formula & system & method & remark & result \\
\hline
bare Ru(0001) & reaction Mo(NtBu)2(NMe2)2 → Mo(NtBu)2(NMe2)* + NMe2* (Mo(NtBu)2(NMe2)2 = bis(tert-butylimido)bis(dimethylamido)molybdenum), 1.57 nm² cell & r2SCAN+rVV10 & not checked against measurements & ΔE, separated reactants → adsorbed products -4.79 eV \\
bare Mo(110) slab & reaction MoCl5 → MoCl4* + Cl* at a full inhibitor layer of pivalic acid (bound by tBuCOOH → C5H9O* + O* + ½ H2; 2.6 per nm²), less one molecule per cell,, 1.54 nm² periodic slab model & optB88-vdW//r2SCAN+rVV10 & not checked against measurements & ΔE, separated reactants → adsorbed products -5.22 eV \\
SiFI₃(ads) → SiI₃(ads) + F(ads) on Si-terminated tetragonal MoSi₂(112) & - & optB88-vdW//rev-vdW-DF2 & not checked against measurements; an adsorbate has partly split & surface reaction energy ΔE, each adsorbate in its own cell -0.32 eV \\
the reaction cyclo[C(CCHO)CCHCHCH]* → cyclo[C(CCH)CCHCHCH]* + O* on Rh(211) & - & optB88-vdW//rev-vdW-DF2 & not checked against measurements & surface reaction energy ΔE, each adsorbate in its own cell -0.20 eV \\